Calculated properties

DFT (PBEsol) predicts that a film, in (110) orientation, of CdZnTe₂ (with a thickness of about 9 Å) has a calculated band-gap energy of 1.61 eV. DFT (PBE) predicts that the (110) Fe₂CoNi surface (space group P4/mmm, No. 123) (4.0 Å slab) has a work function Φ of 4.79 eV.